First-principles data

Within hybrid DFT (HSE06), the neutral Hf self-interstitial in ZrHfLa<sub>2</sub>O<sub>7</sub> in Imma, No. 74 (44-atom simulation cell) is found to have a computed maximum gap around the Fermi energy of 2.983 eV and a computed energy gap between occupied and unoccupied states of 2.418 eV.
Cs2Pb2IBr5 in Cm was studied in DFT (PBEsol) (remark: doubtful), where its orientationally averaged electronic relative permittivity ε<sub>r</sub>,∞ equals 4.381 and its directionally averaged long-wavelength refractive index equals 2.093.